Calculated properties

rhombohedral Bi2CdHfO6 (R3, #146); r²SCAN; electron effective mass in the ab plane 0.99 mₑ; c-axis electron effective mass 0.64 mₑ
MgN2I2 (C2/m); r2SCAN+rVV10; in-plane electron mass 0.47 mₑ; electron effective mass mn* (density of states) 1.2 mₑ; Nc at room temperature 3.5e+19 cm⁻³; energy of the next conduction band above the lowest one 0.21 eV; hole eff. mass 2.0 mₑ; in-plane hole effective mass 1.3 mₑ
monoclinic Ag2Au3Sn2 (C2/m, #12); r²SCAN; real part of the dielectric constant at a wavelength of 633 nm -14; imaginary part of the dielectric constant at a wavelength of 633 nm 21
orthorhombic Zr2Mn5B4 (Fmmm, #69); r²SCAN; Zr 4d contribution to N(EF) in states per eV per Zr atom 0.63; Mn 3d contribution to N(EF) in states per eV per Mn atom 0.56; B 2p contribution to N(EF) in states per eV per B atom 0.12
orthorhombic SrMgAuZn2 (Imm2, #44); r²SCAN; shear modulus 20.9 GPa; elastic modulus 55.7 GPa; negative ratio of transverse to axial strain 0.33; crystallographic density Dx 6.65 g cm⁻³; bulk modulus 54.4 GPa; universal anisotropic index 0.60
trigonal RbZnRuCl6 (P312, #149); r2SCAN+rVV10 shifted to the HSE06 gap; static refractive index n(0) 1.84; high-frequency relative permittivity 3.38; real part of the complex refractive index at 589 nm 2.13; Δn(λ → ∞) 0.077; birefringence (λ = 589 nm) 0.412; lowest photon energy with direct absorption coefficient α_dir ≥ 1 μm⁻¹ 2.08 eV
triclinic KGaGe2F8 (P-1, #2); r2SCAN+rVV10; electron effective mass mn* (density of states) 0.80 mₑ; Nc at room temperature 1.8e+19 cm⁻³; energy of the next conduction band above the lowest one 0.27 eV; hole eff. mass 2.5 mₑ; hole density-of-states effective mass 6.2 mₑ; valence-band effective DOS at room temperature 3.9e+20 cm⁻³
orthorhombic Mn3Fe2SiC (Cmcm, #63); r²SCAN; occupation n_3d per Mn atom 5.6; normalized first moment of the occupied Mn 3d projected density of states about EF -2.91 eV; occupation n_3d per Fe atom 6.8; normalized first moment of the occupied Fe 3d projected density of states about EF -2.54 eV; occupation n_3p per Si atom 3.3; normalized first moment of the occupied Si 3p projected density of states about EF -4.45 eV
monoclinic Mg2Rh3O8 (C2/m, #12); r²SCAN; distance between the nearest rhodium and oxygen atoms 1.94 Å; distance between the nearest magnesium and oxygen atoms 2.00 Å
trigonal In3Cr2Br9 (P3m1, #156); r2SCAN+U+rVV10; distance between the nearest chromium and bromine atoms 2.45 Å; distance between the nearest indium and bromine atoms 3.19 Å
triclinic Tb6IrBr10 (P-1, #2); r2SCAN+rVV10; average Bader volume per Tb atom 17.8 Å^3; average Bader volume per Ir atom 35.7 Å^3; average Bader volume per Br atom 38.0 Å^3
tetragonal CoIr3 (P4/mmm, #123); HSE06; calculated electronic band gap 0.0 eV